Calculated properties

- AsFO [Pna21, No. 33]: HSE06+D3 (remark: doubtful: two programs disagree under rVV10) unit-cell parameter a 6.316 Å, cell length b 7.805 Å
- BaCu2Si [C2/m, No. 12]: r²SCAN unit-cell parameter a 7.208 Å, cell length b 4.161 Å, unit cell dimension c 6.152 Å, crystal density 5.721 g/cm³, mean distance to the closest neighbouring atom 2.609 Å, average distance between Si and its 6 nearest neighbours 2.425 Å
- Ca3Ga5 [P21/m], Zn substituting for Ga (site 1 of 3), 1 in 20: r²SCAN unit-cell parameter a 4.406 Å, cell length b 14.99 Å, unit cell dimension c 5.799 Å, mean distance between the dopant and its 2 nearest neighbours 2.630 Å, relative variation of the volume per atom 0.020 %
- Hf4NiSi [P4/mcc, No. 124]: r²SCAN unit-cell parameter a 6.479 Å, unit cell dimension c 5.210 Å
- ordered Y2Si0.5Ge0.5S [I-4m2, No. 119]: r²SCAN unit-cell parameter a 5.714 Å, unit cell dimension c 11.46 Å, crystal density 4.620 g/cm³, mean distance to the closest neighbouring atom 2.857 Å, shortest interatomic distance d_min 2.857 Å
- InGa3Se3S [R3m]: r2SCAN+D3(BJ) unit-cell parameter a 7.548 Å, unit cell dimension c 48.56 Å
- β-Al2O4Sr [P63, No. 173], phosphorus replacing oxygen (P_O) (site 2 of 4), 1/24 substitution: GGA-PBEsol unit-cell parameter a 8.982 Å, unit cell dimension c 8.398 Å, mean distance between the dopant and its 2 nearest neighbours 2.305 Å, relative variation of the volume per atom 1.955 %
- CdLi2O4Si [Pmn21, No. 31], antimony replacing silicon (Sb_Si), 1/4 substitution: r²SCAN unit-cell parameter a 6.614 Å, cell length b 5.415 Å, unit cell dimension c 5.133 Å, mean distance between the dopant and its 4 nearest neighbours 1.941 Å, relative variation of the volume per atom 5.105 %
- Al2As4Ba2Ca [P-1, No. 2], tin replacing aluminum (Sn_Al), 1/8 substitution: r²SCAN unit-cell parameter a 4.223 Å, cell length b 7.776 Å, unit cell dimension c 8.268 Å, mean distance between the dopant and its 4 nearest neighbours 2.707 Å, relative variation of the volume per atom 1.362 %
- BaGa3 [P63/mmc]: r²SCAN unit-cell parameter a 7.329 Å, unit cell dimension c 4.492 Å, crystal density 5.506 g/cm³, mean distance to the closest neighbouring atom 2.934 Å, shortest interatomic distance d_min 2.760 Å
- IrLi4O5 [I4/m, No. 87]: r²SCAN unit-cell parameter a 6.592 Å, unit cell dimension c 3.913 Å
- Bi8Ca4Ni3 [P-4m2, No. 115]: r²SCAN unit-cell parameter a 4.542 Å, unit cell dimension c 19.54 Å
- PtPdNi3 [C2/m]: r²SCAN unit-cell parameter a 8.461 Å, cell length b 2.654 Å, unit cell dimension c 11.40 Å
- Cr5CsS8 [C2/m, No. 12], chlorine replacing sulfur (Cl_S) (site 1 of 4), 6.25% Cl-doped: r²SCAN (remark: not the ground state) unit-cell parameter a 18.15 Å, cell length b 3.521 Å, unit cell dimension c 8.862 Å, mean distance between the dopant and its 4 nearest neighbours 2.542 Å, relative variation of the volume per atom 0.973 %
- Mo3Ta5 [C2/m, No. 12], niobium replacing tantalum (Nb_Ta) (site 3 of 3), 1/15 substitution: r²SCAN unit-cell parameter a 10.28 Å, cell length b 3.220 Å, unit cell dimension c 9.277 Å, mean distance between the dopant and its 14 nearest neighbours 2.996 Å, relative variation of the volume per atom 0.013 %
- B2La2N3Ni2Y [I4/mmm, No. 139], sulfur replacing nitrogen (S_N) (next to 1 B), 1/15 substitution: r²SCAN unit-cell parameter a 3.712 Å, unit cell dimension c 19.77 Å, avg. dopant–NN distance 1.926 Å, relative variation of the volume per atom 1.960 %
- Al9MgSc2 [P4/mmm, No. 123], hafnium replacing scandium (Hf_Sc), 1/8 substitution: r²SCAN unit-cell parameter a 4.085 Å, unit cell dimension c 12.29 Å, mean distance between the dopant and its 12 nearest neighbours 2.891 Å, relative variation of the volume per atom -0.196 %
- CdTe3Zn2 [Cmc21, No. 36], indium replacing zinc (In_Zn), 8.33% In-doped: r²SCAN unit-cell parameter a 13.37 Å, cell length b 7.733 Å, unit cell dimension c 7.275 Å, mean distance between the dopant and its 4 nearest neighbours 2.887 Å, relative variation of the volume per atom 2.321 %
- Fe2Co3 [I4/mmm], Cu substituting for Co (8-fold site), 1 in 15: GGA-PBEsol unit-cell parameter a 2.794 Å, unit cell dimension c 13.98 Å, mean distance between the dopant and its 8 nearest neighbours 2.447 Å, relative variation of the volume per atom 0.249 %
- Ag2S3SeSnSr [P1, No. 1]: r²SCAN unit-cell parameter a 6.344 Å, cell length b 6.381 Å, unit cell dimension c 6.396 Å
- YScHf2P4 [P2/m], Sb substituting for P (next to 3 Hf, 1 Sc and 2 Y), 1 in 16: r²SCAN unit-cell parameter a 6.574 Å, cell length b 3.804 Å, unit cell dimension c 6.633 Å, mean distance between the dopant and its 6 nearest neighbours 2.845 Å, relative variation of the volume per atom 2.109 %
- beta-W-type InNb3, gold replacing indium (Au_In), 25% Au-doped: r²SCAN unit-cell parameter a 5.283 Å, mean distance between the dopant and its 12 nearest neighbours 2.951 Å, relative variation of the volume per atom -1.503 %
- Pt3Se8Ti [P-3m1, No. 164]: r2SCAN+D3(BJ) unit-cell parameter a 3.687 Å, unit cell dimension c 21.87 Å
- Ge3Si3Ta2Ti [C2, No. 5], hafnium replacing tantalum (Hf_Ta), 25% Hf-doped: r²SCAN unit-cell parameter a 4.867 Å, cell length b 8.467 Å, unit cell dimension c 6.701 Å, mean distance between the dopant and its 10 nearest neighbours 2.766 Å, relative variation of the volume per atom 1.697 %
- Ni9Sn2W [P4/mmm, No. 123], cadmium replacing tin (Cd_Sn), 1/8 substitution: r²SCAN unit-cell parameter a 3.659 Å, unit cell dimension c 10.96 Å, mean distance between the dopant and its 12 nearest neighbours 2.625 Å, relative variation of the volume per atom -0.154 %
- Fe3Sn7 [Im-3m]: r²SCAN unit-cell parameter a 9.168 Å
- YSc2InN4 [Cmmm], Ge substituting for In, 1 in 6: r²SCAN unit-cell parameter a 6.481 Å, cell length b 9.326 Å, unit cell dimension c 3.275 Å, mean distance between the dopant and its 6 nearest neighbours 2.166 Å, relative variation of the volume per atom -1.463 %
- NiPb3Y5 [P63/mcm, No. 193]: r²SCAN unit-cell parameter a 9.119 Å, unit cell dimension c 6.741 Å
- Br6KRe [R-3, No. 148], manganese replacing rhenium (Mn_Re), 1/4 substitution: r²SCAN unit-cell parameter a 6.965 Å, unit cell dimension c 18.85 Å, mean distance between the dopant and its 6 nearest neighbours 2.453 Å, relative variation of the volume per atom -1.186 %
- Nb5Ru6Ta [Immm, No. 71]: r²SCAN unit-cell parameter a 4.333 Å, cell length b 6.905 Å, unit cell dimension c 12.65 Å, crystal density 10.98 g/cm³, mean distance to the closest neighbouring atom 2.657 Å, shortest interatomic distance d_min 2.622 Å
- scheelite-type LuO4V, strontium replacing vanadium (Sr_V), 1/8 substitution: GGA-PBEsol unit-cell parameter a 5.043 Å, unit cell dimension c 10.99 Å, mean distance between the dopant and its 4 nearest neighbours 2.273 Å, relative variation of the volume per atom 4.156 %
- AgIn4La5 [P4/mmm, No. 123]: r²SCAN unit-cell parameter a 3.772 Å, unit cell dimension c 21.27 Å, crystal density 6.925 g/cm³, mean distance to the closest neighbouring atom 3.393 Å, shortest interatomic distance d_min 3.319 Å